First-principles data

Hf(NEtMe)4 adsorbed on bare β-Mo2N(001), coverage 0.69 per nm², intact
functional: rev-vdW-DF2
remark: the surface is metastable, as it has a lower form
shortest Hf-Mo bond length between adsorbate and surface: 2.94 Å